Relaxed structures from a DFT study of an O vacancy near the interface of amorphous HfO2 on monolayer WSe2

They can include metastable forms and reference structures, such as a clean host or a free molecule. Learned potentials proposed many of the starting structures, and made any amorphous part.

A periodic cell (H8Hf50O103Se32W16, charge +2), relaxed in HSE06+D3(BJ):
209
Lattice="13.1978 0 0 0 11.4296 0 0 0 20.1295" pbc="T T T"
Se 2.011 0.691 1.642
Se 5.307 0.725 1.634
Se 8.649 0.698 1.569
Se 11.946 0.704 1.611
Se 3.644 3.537 1.636
Se 10.318 3.55 1.57
Se 0.38 3.552 1.602
Se 6.969 3.557 1.561
Se 2.013 6.424 1.622
Se 5.279 6.422 1.599
Se 8.633 6.44 1.56
Se 11.944 6.414 1.583
Se 0.378 9.278 1.608
Se 3.639 9.31 1.642
Se 6.986 9.3 1.601
Se 10.297 9.287 1.592
W 8.648 2.611 3.203
W 6.98 5.473 3.199
W 10.284 5.463 3.212
W 5.314 8.344 3.237
W 8.639 8.336 3.227
W 11.926 8.313 3.247
W 7 11.205 3.243
W 10.284 11.187 3.247
W 2.003 2.595 3.285
W 5.333 2.636 3.259
W 11.928 2.607 3.258
W 0.36 5.458 3.256
W 3.652 5.458 3.26
W 2.014 8.329 3.276
W 0.37 11.169 3.287
W 3.666 11.191 3.3
Se 7.032 3.585 4.845
Se 2.011 0.695 4.947
Se 5.364 0.738 4.923
Se 8.646 0.731 4.889
Se 11.913 0.706 4.921
Se 0.353 3.568 4.925
Se 3.656 3.556 4.909
Se 10.264 3.574 4.879
Se 1.994 6.416 4.902
Se 5.337 6.423 4.854
Se 8.627 6.416 4.851
Se 11.902 6.409 4.902
Se 0.356 9.256 4.926
Se 3.677 9.269 4.931
Se 6.984 9.286 4.879
Se 10.277 9.276 4.899
H 3.03 5.337 6.914
H 5.729 6.607 7.18
O 5.517 3.451 7.26
H 8.294 7.222 7.296
H 0.348 0.162 7.558
O 3.513 5.765 7.626
O 0.146 10.666 7.746
O 0.973 1.97 7.781
O 10.937 2.497 7.835
Hf 5.883 1.708 7.96
O 8.292 7.907 7.976
O 6.046 6.461 8.086
O 4.108 0.734 8.379
O 7.744 1.134 8.369
O 0.986 7.699 8.381
O 13.086 4.934 8.453
Hf 12.695 3.036 8.588
O 4.383 8.521 8.621
Hf 5.049 4.635 8.796
O 11.818 8.514 8.868
O 10.575 6.249 8.98
Hf 2.824 7.183 8.953
Hf 2.405 1.788 9.103
Hf 6.473 8.276 9.116
O 6.065 10.328 9.073
O 3.284 3.612 9.283
Hf 9.929 8.103 9.349
Hf 0.389 9.535 9.286
Hf 9.947 2.078 9.418
Hf 3.946 10.35 9.428
Hf 12.673 6.583 9.455
O 8.741 3.734 9.64
O 5.806 2.655 9.679
O 2.03 11.241 9.691
O 9.851 11.334 9.746
O 8.243 9.225 9.931
Hf 7.819 11.241 9.908
O 3.996 6.007 10.15
O 11.838 1.385 10.164
O 0.896 2.888 10.213
O 2.397 8.904 10.185
O 11.278 3.639 10.35
O 6.351 5.107 10.296
O 1.555 6.199 10.446
Hf 9.899 5.164 10.648
Hf 2.323 4.405 10.964
O 9.027 7.051 10.965
O 13.188 8.107 11.008
O 13.034 10.663 10.981
O 8.331 1.458 11.057
Hf 7.207 3.335 11.057
O 6.082 7.936 11.069
O 3.021 1.649 11.16
O 10.603 9.071 11.212
O 11.667 6.114 11.282
O 4.315 10.665 11.342
Hf 11.134 11.194 11.334
O 7.115 10.504 11.735
Hf 12.635 2.716 11.782
Hf 5.246 6.032 11.812
Hf 1.673 11.274 11.831
Hf 1.776 7.878 12.016
O 8.808 4.295 12.133
Hf 8.604 8.824 12.07
O 3.788 4.643 12.292
O 6.287 1.912 12.38
O 0.894 4.219 12.353
O 3.81 7.818 12.441
Hf 4.404 1.228 12.511
O 11.205 1.373 12.6
Hf 11.768 7.695 12.592
Hf 5.315 9.316 12.62
O 0.701 1.318 12.743
O 6.299 4.432 12.663
O 9.43 10.692 12.897
O 1.465 9.577 12.956
Hf 7.665 0.544 13.16
O 11.807 3.762 13.328
O 2.941 0.182 13.422
O 0.55 7.031 13.371
O 7.122 8.681 13.471
O 9.841 8.154 13.569
O 5.59 11.243 13.615
O 12.073 9.455 13.751
O 8.621 2.237 13.855
O 3.723 2.496 13.97
Hf 7.903 4.218 13.98
O 5.292 6.355 13.955
Hf 0.072 5.07 14.103
O 11.503 6.264 14.089
O 8.081 6.21 14.153
Hf 10.596 2.428 14.26
Hf 4.402 4.361 14.373
Hf 1.896 1.587 14.536
O 2.791 5.554 14.559
O 4.907 8.975 14.637
O 0.691 3.155 14.849
Hf 10.378 9.976 14.819
O 10.576 0.59 15.107
O 6.306 3.923 15.142
Hf 6.683 7.507 15.085
O 7.655 11.398 15.12
O 9.678 4.268 15.163
Hf 9.833 6.501 15.197
Hf 3.56 7.269 15.2
Hf 0.419 9.402 15.16
O 1.222 11.291 15.477
Hf 5.598 10.758 15.602
O 2.236 8.673 15.683
O 10.265 8.319 16.034
O 11.508 2.625 16.132
O 13.141 5.194 16.106
O 12.008 10.203 16.19
O 5.249 6.988 16.35
O 2.304 2.11 16.492
O 4.268 3.974 16.521
O 8.004 6.921 16.471
O 13.194 7.891 16.618
O 6.637 9.382 16.631
O 6.068 1.157 16.697
O 4.014 11.12 16.841
O 8.136 2.879 16.9
Hf 0.237 3.268 16.92
O 9.591 10.667 16.94
Hf 8.25 0.797 17.003
O 3.001 6.594 17.03
Hf 11.43 0.604 17.068
Hf 6.209 3.409 17.114
O 10.205 5.846 17.128
Hf 10.115 3.745 17.297
Hf 1.921 0.188 17.449
O 0.083 1.228 17.616
Hf 12.435 6.213 17.825
Hf 1.758 8.011 17.788
O 9.96 1.659 17.936
Hf 10.599 9.026 17.913
Hf 3.225 3.159 18.087
O 6.483 5.156 18.068
O 11.931 4.172 18.151
Hf 4.741 6.463 18.204
O 1.404 9.944 18.244
Hf 8.146 6.436 18.343
O 1.437 3.817 18.361
Hf 5.053 0.547 18.468
O 7.315 0.04 18.589
Hf 6.968 9.43 18.614
O 5.223 2.607 18.697
O 8.804 8.437 18.695
O 3.105 1.176 18.809
O 0.834 6.66 18.847
O 11.39 7.556 18.835
O 11.528 10.684 18.774
O 6.434 7.486 18.921
O 3.653 8.072 18.915
O 9.012 4.602 18.957
H 12.417 10.554 19.126
O 3.637 4.995 19.156
H 4.117 8.903 19.181
O 5.204 10.134 19.217
H 2.723 5.311 19.274
H 8.508 4.029 19.543

A periodic cell (H8Hf50O103Se32W16, charge +1, net moment 1 μB), relaxed in HSE06+D3(BJ):
209
Lattice="13.1978 0 0 0 11.4296 0 0 0 20.1295" pbc="T T T"
Se 8.701 0.74 1.545
Se 7.017 3.59 1.54
Se 8.685 6.474 1.537
Se 2.058 0.731 1.616
Se 11.997 0.744 1.585
Se 5.357 0.763 1.604
Se 0.431 3.592 1.584
Se 3.694 3.571 1.611
Se 10.368 3.588 1.553
Se 12 6.45 1.57
Se 2.06 6.46 1.597
Se 5.322 6.452 1.57
Se 0.429 9.314 1.588
Se 3.684 9.348 1.607
Se 7.042 9.34 1.57
Se 10.353 9.325 1.568
W 11.98 2.644 3.239
W 5.38 2.671 3.236
W 8.695 2.651 3.184
W 0.416 5.498 3.241
W 3.696 5.491 3.235
W 7.029 5.508 3.171
W 10.336 5.501 3.194
W 5.364 8.386 3.195
W 8.69 8.375 3.199
W 11.978 8.351 3.228
W 7.05 11.243 3.214
W 10.337 11.225 3.222
W 2.056 2.632 3.263
W 2.069 8.365 3.251
W 0.42 11.207 3.262
W 3.717 11.227 3.266
Se 7.072 3.625 4.829
Se 5.38 6.467 4.81
Se 8.674 6.456 4.826
Se 7.032 9.322 4.848
Se 2.065 0.73 4.923
Se 11.965 0.742 4.899
Se 5.411 0.769 4.895
Se 8.694 0.766 4.862
Se 0.409 3.605 4.905
Se 3.708 3.595 4.889
Se 10.315 3.613 4.86
Se 11.955 6.448 4.885
Se 2.055 6.455 4.888
Se 0.413 9.295 4.906
Se 3.737 9.308 4.893
Se 10.324 9.314 4.874
H 5.986 6.557 6.971
O 5.524 3.474 7.279
H 2.808 5.257 7.31
H 8.354 7.114 7.358
H 0.315 0.185 7.617
O 3.488 5.838 7.665
O 0.902 2.011 7.784
O 10.886 2.45 7.838
O 0.131 10.692 7.835
O 6.139 6.345 7.902
Hf 5.879 1.716 8.067
O 8.309 7.771 8.06
O 3.489 9.004 8.09
O 4.062 0.795 8.301
O 7.768 1.034 8.304
O 13.13 4.945 8.395
O 0.906 7.642 8.487
Hf 12.601 3.089 8.625
Hf 5.045 4.697 8.731
O 10.581 6.205 8.944
Hf 2.838 7.357 8.91
O 11.785 8.484 8.912
Hf 2.361 1.857 9.067
Hf 9.665 1.775 9.185
O 3.2 3.784 9.202
O 5.892 9.578 9.227
Hf 0.33 9.489 9.321
Hf 3.95 10.418 9.35
Hf 6.624 7.709 9.447
Hf 9.904 8.067 9.417
Hf 12.609 6.529 9.463
O 8.778 3.566 9.63
O 5.769 2.831 9.685
O 9.664 11.115 9.709
O 2.068 11.399 9.833
O 4.589 6.872 9.945
Hf 7.559 11.016 9.879
O 8.186 9.072 10.037
O 0.802 2.749 10.218
O 11.437 1.393 10.284
O 6.402 5.253 10.262
O 11.544 3.823 10.373
O 2.28 9.002 10.38
O 1.925 6.148 10.548
Hf 9.929 5.062 10.589
O 8.914 6.912 10.879
O 8.211 1.333 10.991
O 0 7.985 11.028
O 12.894 10.627 10.98
O 3.144 2.089 11.123
Hf 7.207 3.295 11.057
Hf 2.285 4.177 11.066
O 11.537 6.178 11.299
O 10.521 8.978 11.27
O 4.275 10.688 11.391
Hf 10.947 11.123 11.363
O 6.436 7.869 11.576
Hf 12.527 2.611 11.799
O 7.032 10.457 11.765
Hf 5.278 6.122 11.87
Hf 1.589 11.067 11.867
Hf 1.811 7.731 12.015
O 8.788 4.284 12.082
O 3.797 4.788 12.181
Hf 8.486 8.682 12.151
Hf 4.378 1.225 12.398
O 6.256 1.922 12.371
O 0.797 4.15 12.363
O 3.84 7.836 12.477
O 6.273 4.434 12.645
Hf 11.765 7.679 12.617
O 0.71 1.251 12.688
Hf 5.309 9.368 12.678
O 11.237 1.211 12.778
O 9.375 10.665 12.903
Hf 7.618 0.522 13.146
O 1.375 9.458 13.062
O 2.905 0.192 13.332
O 11.701 3.699 13.312
O 0.52 6.928 13.369
O 9.827 8.11 13.594
O 7.19 8.934 13.749
O 12.009 9.464 13.738
O 5.569 11.295 13.653
O 8.575 2.247 13.778
O 3.692 2.521 13.893
Hf 7.912 4.254 13.942
O 5.333 6.38 13.999
Hf 13.169 5.014 14.088
O 11.464 6.228 14.101
O 8.067 6.258 14.115
Hf 10.523 2.369 14.301
Hf 4.453 4.34 14.339
Hf 1.885 1.586 14.465
O 2.872 5.537 14.548
O 4.861 9.002 14.677
O 0.631 3.109 14.817
Hf 10.339 9.995 14.815
O 6.352 3.935 15.136
Hf 6.697 7.547 15.131
Hf 0.407 9.429 15.117
O 7.655 11.411 15.138
O 9.639 4.262 15.154
Hf 9.815 6.516 15.2
Hf 3.573 7.263 15.218
O 10.224 0.621 15.329
O 1.267 11.279 15.442
Hf 5.641 10.758 15.611
O 2.176 8.618 15.692
O 10.233 8.36 16.037
O 11.497 2.59 16.132
O 13.152 5.181 16.094
O 11.98 10.339 16.06
O 2.296 2.114 16.445
O 5.248 7.036 16.394
O 4.299 3.938 16.465
O 8.015 6.867 16.487
O 6.085 1.18 16.692
O 13.088 7.967 16.671
O 6.677 9.37 16.652
O 4.039 11.121 16.842
O 8.167 2.875 16.91
Hf 0.243 3.238 16.895
Hf 8.307 0.803 16.973
O 2.996 6.595 17.046
Hf 6.234 3.411 17.107
O 10.274 5.833 17.09
Hf 11.41 0.585 17.175
O 9.59 10.638 17.215
Hf 10.129 3.744 17.302
Hf 1.957 0.195 17.411
O 0.098 1.216 17.605
Hf 12.43 6.181 17.827
Hf 1.734 8.025 17.771
Hf 10.642 8.962 17.937
O 9.986 1.699 18.029
Hf 3.239 3.16 18.036
O 6.46 5.162 18.089
O 11.951 4.143 18.153
Hf 4.735 6.501 18.233
O 1.389 9.968 18.232
O 1.452 3.818 18.319
Hf 8.12 6.44 18.377
Hf 5.088 0.559 18.459
O 7.305 0.079 18.577
Hf 7.031 9.469 18.621
O 5.229 2.626 18.685
O 8.825 8.395 18.722
O 11.735 10.558 18.741
O 3.118 1.193 18.776
O 0.837 6.663 18.834
O 9.02 4.615 18.949
O 6.44 7.515 18.935
O 11.346 7.453 18.891
O 3.631 8.117 18.905
H 12.677 10.389 18.906
O 3.633 4.992 19.126
H 2.711 5.297 19.211
H 4.116 8.945 19.152
O 5.237 10.138 19.203
H 8.531 4.025 19.533

A periodic cell (H8Hf50O103Se32W16, charge +1, net moment 1 μB), relaxed in HSE06+D3(BJ):
209
Lattice="13.1978 0 0 0 11.4296 0 0 0 20.1295" pbc="T T T"
Se 6.993 3.535 1.546
Se 8.662 6.422 1.544
Se 2.036 0.672 1.627
Se 5.331 0.706 1.615
Se 8.676 0.683 1.555
Se 11.972 0.684 1.592
Se 0.405 3.535 1.589
Se 3.668 3.515 1.614
Se 10.34 3.532 1.557
Se 2.036 6.408 1.609
Se 5.303 6.402 1.574
Se 11.974 6.396 1.578
Se 0.408 9.258 1.601
Se 3.663 9.298 1.622
Se 7.021 9.287 1.576
Se 10.33 9.27 1.576
W 5.354 2.617 3.242
W 8.67 2.595 3.192
W 11.953 2.587 3.243
W 0.388 5.44 3.246
W 3.676 5.435 3.238
W 10.311 5.445 3.199
W 7.006 5.453 3.178
W 5.344 8.333 3.205
W 8.666 8.321 3.208
W 11.955 8.296 3.239
W 7.026 11.188 3.224
W 10.312 11.17 3.233
W 2.03 2.577 3.269
W 2.048 8.312 3.266
W 0.395 11.153 3.274
W 3.693 11.173 3.284
Se 7.047 3.568 4.835
Se 5.359 6.412 4.817
Se 8.651 6.399 4.831
Se 2.038 0.679 4.935
Se 5.39 0.72 4.907
Se 8.669 0.711 4.874
Se 11.938 0.69 4.907
Se 0.379 3.548 4.91
Se 3.68 3.542 4.894
Se 10.29 3.556 4.867
Se 2.028 6.392 4.889
Se 11.929 6.391 4.892
Se 0.388 9.242 4.918
Se 3.719 9.25 4.911
Se 7.01 9.268 4.858
Se 10.3 9.259 4.885
H 5.948 6.536 7.005
H 2.916 5.704 7.066
O 5.436 3.489 7.259
H 8.391 7.081 7.314
H 0.358 0.293 7.55
O 3.543 6.063 7.702
O 1.004 2.098 7.768
O 0.071 10.826 7.763
O 10.987 2.429 7.85
O 6.206 6.244 7.89
Hf 5.91 1.784 8.028
O 8.31 7.767 7.985
O 2.726 9.377 8.198
O 4.103 0.872 8.35
O 7.796 1.178 8.398
O 13.055 5.004 8.512
Hf 12.698 3.123 8.601
O 0.992 7.605 8.573
Hf 5.014 4.729 8.773
O 11.87 8.598 8.889
O 10.583 6.367 8.955
Hf 2.415 1.907 9.105
Hf 2.952 7.506 9.052
Hf 0.585 9.592 9.14
O 3.185 3.845 9.219
O 5.142 8.795 9.172
Hf 9.92 8.238 9.289
Hf 3.955 10.452 9.325
Hf 9.952 2.004 9.408
Hf 12.608 6.672 9.498
Hf 6.712 7.508 9.47
O 8.736 3.677 9.582
O 5.785 2.877 9.675
O 9.824 11.217 9.748
O 2.061 0.004 9.83
O 8.061 9.212 9.847
Hf 7.8 11.237 9.916
O 4.464 6.459 10.045
O 0.811 2.847 10.228
O 11.725 1.291 10.322
O 11.246 3.595 10.318
O 6.527 5.336 10.254
Hf 9.845 5.165 10.538
O 1.939 6.215 10.609
O 2.282 9.048 10.6
O 8.766 7.033 10.698
O 13.015 10.514 10.947
Hf 7.239 3.339 11.032
O 8.362 1.444 11.055
O 3.162 2.142 11.137
Hf 2.294 4.257 11.079
O 13.165 7.92 11.121
O 10.469 8.966 11.198
O 11.496 6.077 11.317
O 4.288 10.761 11.354
Hf 11.127 11.059 11.385
O 6.394 7.869 11.57
O 7.043 10.507 11.7
Hf 12.582 2.586 11.823
Hf 5.269 6.09 11.911
Hf 1.646 10.973 11.859
O 8.784 4.369 12.077
Hf 1.768 7.698 12.105
Hf 8.441 8.729 12.075
O 6.272 1.883 12.282
O 3.776 4.758 12.29
Hf 4.375 1.259 12.415
O 0.792 4.192 12.377
O 3.836 7.825 12.49
O 6.269 4.403 12.61
Hf 11.711 7.625 12.624
Hf 5.282 9.375 12.64
O 0.729 1.217 12.662
O 11.247 1.185 12.782
O 9.36 10.653 12.879
Hf 7.621 0.516 13.149
O 1.353 9.446 13.156
O 2.921 0.169 13.34
O 11.714 3.672 13.322
O 0.451 6.966 13.493
O 9.755 8.056 13.501
O 5.578 11.3 13.64
O 7.153 8.935 13.702
O 11.933 9.476 13.663
O 8.555 2.253 13.759
O 3.68 2.498 13.936
Hf 7.874 4.238 13.938
Hf 13.15 5.005 14.123
O 8.004 6.236 14.115
O 11.416 6.187 14.109
O 5.285 6.342 14.053
Hf 10.508 2.366 14.286
Hf 4.381 4.343 14.39
Hf 1.872 1.545 14.468
O 2.8 5.56 14.593
O 4.826 9.003 14.658
O 0.639 3.096 14.827
Hf 10.27 10.008 14.773
O 6.305 3.892 15.119
O 9.606 4.242 15.146
Hf 6.66 7.556 15.118
Hf 0.359 9.411 15.083
O 7.666 11.377 15.123
Hf 9.759 6.494 15.18
O 10.185 0.626 15.322
Hf 3.536 7.271 15.261
O 1.243 11.242 15.444
Hf 5.626 10.747 15.594
O 2.075 8.568 15.75
O 10.185 8.35 15.951
O 11.937 10.332 16
O 11.484 2.578 16.119
O 13.126 5.172 16.13
O 5.221 7.081 16.421
O 2.286 2.082 16.456
O 4.267 3.938 16.494
O 7.977 6.86 16.462
O 6.679 9.365 16.623
O 6.078 1.14 16.679
O 12.932 8.008 16.792
O 4.021 11.088 16.834
O 8.147 2.844 16.902
Hf 0.231 3.213 16.903
Hf 8.309 0.769 16.965
Hf 6.219 3.398 17.105
O 10.221 5.818 17.086
O 2.978 6.595 17.087
Hf 11.396 0.562 17.159
O 9.612 10.602 17.205
Hf 10.1 3.716 17.293
Hf 1.952 0.165 17.415
O 0.085 1.19 17.595
Hf 1.694 8.01 17.82
Hf 10.751 8.908 17.835
Hf 12.387 6.135 17.886
O 9.976 1.675 18.017
Hf 3.226 3.131 18.058
O 6.456 5.15 18.066
O 11.915 4.103 18.165
O 1.434 3.785 18.334
Hf 8.154 6.435 18.349
Hf 4.74 6.495 18.252
O 1.383 9.956 18.281
Hf 5.087 0.519 18.451
O 7.313 0.055 18.57
O 8.858 8.375 18.64
Hf 7.069 9.442 18.59
O 5.226 2.592 18.676
O 11.77 10.518 18.695
O 3.115 1.157 18.781
O 9.009 4.587 18.944
O 0.807 6.629 18.865
O 11.276 7.399 18.921
O 6.462 7.5 18.933
O 3.608 8.1 18.937
H 12.717 10.374 18.866
O 3.636 4.97 19.134
H 2.717 5.28 19.227
H 4.103 8.928 19.165
O 5.257 10.103 19.183
H 8.509 4.011 19.53

A periodic cell (H8Hf50O103Se32W16), relaxed in HSE06+D3(BJ):
209
Lattice="13.1978 0 0 0 11.4296 0 0 0 20.1295" pbc="T T T"
Se 8.688 0.714 1.547
Se 7.005 3.564 1.542
Se 8.672 6.446 1.543
Se 2.045 0.703 1.614
Se 5.343 0.736 1.601
Se 11.983 0.716 1.586
Se 3.682 3.545 1.608
Se 0.417 3.564 1.584
Se 10.354 3.561 1.556
Se 2.048 6.432 1.597
Se 5.313 6.425 1.571
Se 11.986 6.422 1.572
Se 0.417 9.286 1.589
Se 3.673 9.32 1.607
Se 7.029 9.311 1.57
Se 10.339 9.297 1.571
W 5.365 2.643 3.235
W 8.681 2.624 3.188
W 11.967 2.616 3.241
W 0.404 5.47 3.241
W 3.684 5.463 3.235
W 7.015 5.479 3.177
W 10.323 5.473 3.197
W 8.676 8.348 3.203
W 11.966 8.323 3.23
W 5.352 8.358 3.197
W 7.035 11.214 3.213
W 10.324 11.198 3.225
W 2.045 2.605 3.262
W 2.057 8.336 3.252
W 0.408 11.181 3.263
W 3.704 11.199 3.265
Se 7.054 3.593 4.834
Se 5.365 6.439 4.816
Se 8.661 6.428 4.83
Se 2.053 0.704 4.924
Se 5.396 0.74 4.89
Se 8.678 0.737 4.864
Se 11.953 0.715 4.902
Se 0.398 3.577 4.905
Se 3.696 3.567 4.892
Se 10.302 3.584 4.864
Se 2.044 6.425 4.89
Se 11.945 6.42 4.887
Se 0.402 9.269 4.907
Se 3.723 9.28 4.895
Se 7.017 9.296 4.85
Se 10.312 9.287 4.877
H 5.979 6.642 7.001
O 5.488 3.534 7.283
H 8.413 7.14 7.324
H 2.737 5.387 7.416
H 0.335 0.213 7.636
O 3.465 5.946 7.707
O 0.865 2.014 7.786
O 0.131 10.714 7.82
O 10.873 2.451 7.853
O 6.149 6.375 7.911
O 8.36 7.791 8.03
Hf 5.907 1.746 8.109
O 4.015 0.971 8.186
O 3.526 9.145 8.162
O 7.819 1.088 8.319
O 13.123 4.955 8.413
O 0.951 7.663 8.509
Hf 12.584 3.097 8.642
Hf 5.014 4.74 8.723
O 10.616 6.234 8.942
O 11.822 8.508 8.905
Hf 2.902 7.502 8.979
Hf 2.352 1.872 9.052
Hf 9.658 1.77 9.211
O 3.171 3.831 9.193
Hf 0.367 9.517 9.309
Hf 4.216 10.618 9.291
Hf 9.937 8.102 9.392
O 5.927 9.429 9.357
Hf 12.642 6.554 9.48
Hf 6.761 7.577 9.529
O 8.768 3.58 9.624
O 5.766 2.916 9.7
O 9.679 11.129 9.728
Hf 7.489 10.997 9.828
O 2.142 11.414 9.81
O 4.578 6.854 9.998
O 8.225 9.087 10.031
O 0.795 2.782 10.225
O 11.477 1.386 10.295
O 6.442 5.342 10.253
O 11.516 3.809 10.386
O 2.182 9.009 10.481
Hf 9.918 5.069 10.56
O 1.905 6.166 10.578
O 8.826 6.914 10.77
O 8.193 1.352 11.001
O 12.926 10.621 10.97
O 3.166 2.124 11.106
Hf 7.216 3.306 11.052
Hf 2.28 4.197 11.055
O 13.163 7.961 11.063
O 11.491 6.172 11.314
O 10.525 8.959 11.271
O 4.273 10.716 11.37
Hf 10.973 11.115 11.352
O 6.462 7.857 11.655
Hf 12.544 2.597 11.802
O 7.045 10.459 11.753
Hf 1.655 11.011 11.823
Hf 5.264 6.136 11.879
Hf 1.788 7.711 12.044
O 8.793 4.312 12.078
Hf 8.483 8.723 12.14
O 3.792 4.785 12.198
Hf 4.386 1.245 12.373
O 6.258 1.955 12.394
O 0.794 4.162 12.372
O 3.833 7.842 12.498
O 0.744 1.231 12.65
O 6.276 4.454 12.632
Hf 11.749 7.664 12.624
Hf 5.309 9.382 12.65
O 11.254 1.193 12.792
O 9.384 10.668 12.896
Hf 7.619 0.538 13.113
O 1.369 9.453 13.097
O 2.927 0.182 13.314
O 11.697 3.688 13.314
O 0.487 6.936 13.416
O 9.809 8.1 13.585
O 5.581 11.303 13.629
O 11.993 9.467 13.728
O 8.59 2.254 13.764
O 7.206 8.977 13.769
O 3.681 2.517 13.888
Hf 7.91 4.252 13.93
O 5.322 6.374 14.022
Hf 13.154 5.005 14.089
O 11.442 6.208 14.114
O 8.054 6.253 14.118
Hf 10.528 2.36 14.297
Hf 4.442 4.337 14.325
Hf 1.879 1.567 14.429
O 2.866 5.542 14.552
O 4.864 9.011 14.659
O 0.623 3.093 14.81
Hf 10.334 9.993 14.795
O 7.66 0.001 15.123
O 6.345 3.909 15.117
Hf 6.693 7.562 15.11
Hf 0.408 9.426 15.094
O 9.631 4.26 15.163
Hf 9.798 6.513 15.2
Hf 3.578 7.268 15.211
O 10.209 0.617 15.346
O 1.267 11.271 15.428
Hf 5.655 10.764 15.582
O 2.166 8.61 15.698
O 10.227 8.362 16.023
O 11.497 2.583 16.133
O 13.151 5.171 16.099
O 11.973 10.336 16.051
O 2.291 2.108 16.433
O 5.248 7.083 16.4
O 4.296 3.94 16.459
O 8.003 6.887 16.476
O 6.69 9.389 16.641
O 6.087 1.177 16.681
O 13.07 7.966 16.687
O 4.045 11.117 16.824
O 8.166 2.867 16.91
Hf 0.246 3.225 16.885
Hf 8.311 0.797 16.961
O 3.001 6.593 17.043
Hf 6.231 3.404 17.091
O 10.242 5.839 17.108
Hf 11.409 0.577 17.178
Hf 10.126 3.738 17.299
O 9.591 10.635 17.251
Hf 1.964 0.189 17.391
O 0.1 1.204 17.599
Hf 12.43 6.175 17.831
Hf 1.735 8.019 17.765
Hf 10.667 8.955 17.916
O 9.99 1.701 18.032
Hf 3.239 3.151 18.022
O 11.946 4.14 18.15
O 6.465 5.16 18.066
Hf 4.745 6.501 18.223
O 1.398 9.965 18.23
O 1.451 3.804 18.317
Hf 5.092 0.547 18.441
Hf 8.136 6.436 18.356
O 7.302 0.081 18.572
Hf 7.049 9.466 18.602
O 5.229 2.617 18.672
O 8.841 8.385 18.71
O 11.761 10.545 18.735
O 3.12 1.182 18.764
O 0.841 6.65 18.831
O 11.351 7.449 18.898
O 6.452 7.513 18.928
O 3.631 8.108 18.911
H 12.708 10.377 18.877
O 9.015 4.603 18.952
O 3.64 4.985 19.115
H 4.122 8.937 19.145
H 2.719 5.292 19.198
O 5.248 10.127 19.191
H 8.512 4.015 19.523
